When Au₄Sn [R3̄m, no. 166] is calculated with r2SCAN+rVV10, from the Fermi surface, the mean plasma frequency is 7.02 eV.
We ran r2SCAN meta-GGA on ScSiS₃ [R3̄, no. 148] and found that its formation energy is -1.39 eV/atom.